Computed values

r2SCAN+SOC gives a V_Cu^0 center (site 2 of 3) in monoclinic ZrCu7Al5 (Cm, no. 8) (26-atom supercell) a near-Fermi-level density of states (DOS, window half-width ≈ 0.4 eV) of 0.320 states/eV per atom.

PBEsol gives monoclinic HfSnSe2Te2 (100) (C2/m, no. 12) (12.4 Å thin film) a computed energy gap of 0.00 eV.